DFT results

evGW0@r2SCAN run on Sr2CaPbTe4 [P2/m], +1% uniaxial strain along [001] finished: calculated lowest direct band-gap energy E_dir = 3.152 eV
PBEsol run on SrPb4Se5 [Immm] finished: aggregate shear-wave velocity VS = 1.930 km/s, Debye temperature (elastic) = 208.7 K
PET-OMAD-S (machine-learned potential) run on MgZn3Se3Te [Amm2], biaxially strained by -1.5% in the (001) plane finished: strain energy = 2.158 meV atom⁻¹, mean in-plane normal stress in the tension-positive convention = -0.948 GPa
PET-MAD-S 1.6 (machine-learned potential) run on Ti3GaC2 [P63/mmc] finished: C44 = 122.8 GPa, VRH Poisson's ratio = 0.206, polycrystalline P-wave velocity = 7.685 km/s, aggregate shear-wave velocity VS = 4.675 km/s, Debye temperature (elastic) = 661.2 K
r2SCAN run on Sr2TlGa3P4 [Cm] finished: average volume per atom = 23.7 Å³/atom
r2SCAN run on wurtzite CdTe [P6_3mc], (11-20) in-plane biaxial strain of +3%, no out-of-plane cell relaxation finished: lowest Γ-point phonon frequency excluding acoustic modes (imaginary reported as negative) = 32.40 cm⁻¹
MS1 run on RbNaBe2P2 [P4mm] finished: formation energy = -0.45 eV atom⁻¹
PBEsol run on AlBP2 [P3m1], constrained to the GaBP2 lattice finished: lowest Γ-point phonon frequency excluding acoustic modes (imaginary reported as negative) = 67.41 cm⁻¹
MACE-MPA-0 (machine-learned potential) run on SrScInSnO6 [R3] finished: C44 = 49.19 GPa, VRH Poisson's ratio = 0.309, polycrystalline P-wave velocity = 6.084 km/s, aggregate shear-wave velocity VS = 3.195 km/s, Debye temperature (elastic) = 444.4 K
PBEsol run on NiCu2In4 [R-3m], biaxially strained by +2% in the (0001) plane (remark: doubtful) finished: strain energy = 4.131 meV atom⁻¹
r2SCAN run on CaMg2Cd2 [I4/mmm], constrained to the CaMg2Zn2 lattice (remark: without LO-TO splitting) finished: highest-frequency Γ mode without LO–TO splitting = 297 cm⁻¹
PBEsol run on α-Zn2V2O7 [C2/c], ε_[001] = -1.5%, uniaxial (remark: without LO-TO splitting) finished: highest-frequency Γ mode without LO–TO splitting = 965 cm⁻¹
r2SCAN run on Sr3Al2As3P [C2], ε_[100] = -1.2%, uniaxial finished: strain energy = 0.981 meV atom⁻¹, stress along the uniaxial loading direction (positive for tension) = -0.988 GPa
LDA run on AlPS4 [I-4] finished: B0 = 33 GPa
PET-MAD-S 1.6+D3(BJ) (machine-learned potential) run on TiSnPtS6 [R3], pressurized to 4 GPa finished: average volume per atom = 18.8 Å³/atom
HSE06 run on coesite (SiO2) [C2/c], +1% biaxial strain in the (010) plane, other dimensions held finished: calculated E_gap = 7.52 eV [experiment: unstrained SiO2 (hexagonal, P3121): band gap = 8.9 eV (direct)]
PBEsol run on stannite Cu2CdSnSe4, +4.5% strain along [001], no Poisson relaxation finished: calculated E_gap = 0.00 eV [experiment: unstrained Cu2CdSnSe4 (tetragonal, I-42m): band gap = 0.96 eV]
r2SCAN run on Hf2ZrGa3Al6 [Fmmm], biaxially strained by -0.8% in the (001) plane finished: average volume per atom = 16.9 Å³/atom
r2SCAN+SOC run on KTlH2Br4 [I422] finished: calculated E_gap = 3.49 eV
r2SCAN run on Li2CdSnSe2Te2 [C2] finished: avg. NN distance at the Sn site (4 neighbors) = 2.660 angstrom
r2SCAN+rVV10 run on Cu2CrO2 [P-3m1] (remark: not the ground state) finished: net magnetic moment μ = 0.54 μB per atom
HSE06 run on AgIn2AlF6 [Fm-3m] finished: formation energy = -2.38 eV atom⁻¹
PBEsol run on SnGe7Si4 [P1] finished: average volume per atom = 22.6 Å³/atom
HSE06 run on Li4TeSeS4 [C2/m] finished: ρ_calc = 3.175 g/cm^3, avg. NN distance rNN = 2.487 angstrom, a-axis length = 10.13 angstrom, cell length b = 6.889 angstrom, unit cell dimension c = 5.433 angstrom, cell angle beta (conventional cell) = 90.99 degrees
rVV10 run on CdNSe3 [R-3] finished: density of electronic states g(E) within roughly 0.2 eV on either side of the Fermi level = 0.200 states/eV per atom, G_Hill = 13.67 GPa, E_VRH = 36.95 GPa, C11 = 90.76 GPa, C12 = 41.12 GPa, C13 = 26.46 GPa
SevenNet-l3i5 (machine-learned potential) run on Ba2RuAlO6 [Fm-3m], +4.5% shear, axes [110] and [001] (remark: not the ground state) finished: lowest Γ-point phonon frequency excluding acoustic modes (imaginary reported as negative) = 123.9 cm⁻¹
HSE06 run on Mg2GeSe4 [Fd-3m], at 1.5 GPa finished: average volume per atom = 22.3 Å³/atom
PET-OMAD-S (machine-learned potential) run on Ti2TaPb [P4/mmm] finished: C44 = 59.16 GPa, VRH Poisson's ratio = 0.342, polycrystalline P-wave velocity = 3.861 km/s, aggregate shear-wave velocity VS = 1.891 km/s, Debye temperature (elastic) = 240.1 K
r2SCAN run on Al4AuCu [I422], constrained to the Mg4AuCu lattice finished: avg. NN distance rNN = 2.759 angstrom, avg. NN distance at the Al site (15 neighbors) = 3.184 angstrom
HSE06 run on BaSr3Pd [I4mm] finished: formation energy = -0.34 eV atom⁻¹
HSE06+D3 run on VS2IBr [P-1] finished: calculated E_gap = 2.05 eV
PBEsol run on Ca4OS3 [Pmn2_1], +3.6% shear, axes [100] and [010] finished: strain energy = 0.198 meV atom⁻¹, shear stress = 0.065 GPa